First-principles data

formula & space group & method & theoretical E_gap with SO coupling [eV] \\
\hline
Y4SnGe2 & I-42d & HSE & 0.00 \\
Pt3Te2 & R32, rhombohedral & HSE & 0.00 \\
Mg30AlSnO32 & P4/mmm, tetragonal & HSE & 1.18 \\
PdAu2Zn2 & R-3m, rhombohedral & r²SCAN & 0.00 \\